Computed values

When a free-standing (001) film of 6 cation layers cut from antipolar orthorhombic (Pbca) Hf0.5Zr0.5O2 (indexed on a 10.0 × 5.2 × 5.1 Å cell, Hf and Zr in alternate planes, bare, doped with 2 N for O and 1 O vacancy per 53 Å² cell, dopants in the second cation layer) is calculated with r2SCAN on r2SCAN+rVV10 geometries (remark: the same calculation in r2SCAN+rVV10 missed its lab check; includes a lasting rearrangement of the host; includes a move of the O vacancy to the surface; the doped film is only metastable with the dopants in the middle; includes a lasting rearrangement of the host with the dopants in the middle; includes a rearrangement of a face with the dopants in the middle), the energy change on dopant segregation from the middle of the slab (negative if energetically preferred) is -0.299 eV per N.
When a free-standing (101) slab of tetragonal (P42/nmc) ZrO2 with 6 cation layers (indexed on a 3.6 × 3.6 × 5.2 Å cell, bare, doped with 1 N for O and 1 F for O per 45 Å² cell, dopants in the second cation layer) is calculated with r2SCAN on r2SCAN+rVV10 geometries (remark: the same calculation in r2SCAN+rVV10 missed its lab check), the energy change on dopant segregation from the middle of the slab (negative if energetically preferred) is -0.208 eV per N.
When a free-standing (110) film of 6 cation layers cut from rutile (P42/mnm) TiO2 (2×1 cell, bare, doped with 1 N for O and 1 F for O per 38 Å² cell, dopants in the second cation layer) is calculated with LDA on r2SCAN+rVV10 geometries (remark: the same calculation in r2SCAN+rVV10 missed its lab check), the energy change on dopant segregation from the middle of the slab (negative if energetically preferred) is 0.048 eV per N.